Calculated properties

Compound & Symmetry & Method & Single-crystal elastic constant C44 [GPa] & ν (Hill average) \\
\hline
Zn₃Cd₂S₃Se₂ & R3m & PET-MAD-S 1.6 (machine-learned potential) & 19.20 & 0.332 \\